Calculated properties

formula; space group; system; theory; remark; average lattice thermal conductivity at 300 K (r2SCAN+U) [W/m-K]; smallest principal value of the lattice thermal conductivity tensor at 300 K from the Boltzmann transport equation with r²SCAN+U [W/m-K]; ratio of maximum to minimum directional lattice thermal conductivity at 300 K from the Boltzmann transport equation with r2SCAN+U
LaMoO3; Pnma; temperature: 300; Boltzmann equation in r2SCAN+U; without scattering by spins; 5.20; 4.95; 1.08
MgNi4O8; Imm2; temperature: 300; Boltzmann equation in r2SCAN+U; without scattering by spins; 18.07; 16.34; 1.26
ScVO3; Ibca; temperature: 300; Boltzmann equation in r2SCAN+U; without scattering by spins; 16.13; 14.96; 1.12
CaFe3O5; Cmcm; temperature: 300; Boltzmann equation in r2SCAN+U; without scattering by spins; 5.82; 4.61; 1.62
NiTiTeO6; P312; temperature: 300; Boltzmann equation in r2SCAN+U; without scattering by spins; 7.56; 6.94; 1.14
MgFeCrO4; P4122; temperature: 300; Boltzmann equation in r2SCAN+U; without scattering by spins; 34.15; 33.50; 1.06
Sr3FeTiO7; Aea2; temperature: 300; Boltzmann equation in r2SCAN+U; without scattering by spins; 4.50; 3.20; 1.63
NiGeTeO6; P42nm; temperature: 300; Boltzmann equation in r2SCAN+U; without scattering by spins; 26.2; 24.72; 1.18